Simulation summary

Formula & Space group & System & Method & Result \\
\hline
RuIn$_{3}$ & P4$_{2}$/mnm & - & HSEsol & calculated smallest direct gap 1.121 eV \\
Hg$_{4}$SSe$_{2}$Te & Amm2 & - & LDA & lattice constant a 4.323 Å; lattice constant b 8.666 Å; lattice constant c 12.22 Å \\
Cu$_{2}$Ti$_{3}$TeP$_{6}$O$_{24}$ & R3 & - & WC & calculated band gap 0.60 eV \\
B2 RuAl & Pm-3m & (110) surface, 8.5 Å film & PBE & work function 4.68 eV \\